Compound  Symmetry  Case  Method  Ionization energy [eV]
(010) ordered Mg0.5Cd0.5S surface  Pmc21  14.1 Å thin film  HSE06  7.00